Simulation summary

We ran PBE on MnSe [P6_3/mmc] (remark: not the ground state; doubtful) and found that its average DOS within approximately ±0.2 eV of the Fermi level is 0.650 states/eV per atom and its mean Fermi velocity ⟨v_F⟩ is 4.153 10⁵ m/s. We ran GFN1-xTB (tight binding) on ordered MoS1.5Se0.5 [R3m] ((0001)-plane biaxial strain: -2%) (remark: doubtful: it relaxed to a cell whose proportions differ from the given one's by over 8%) and found that its volume per atom is 17.6 Å³/atom.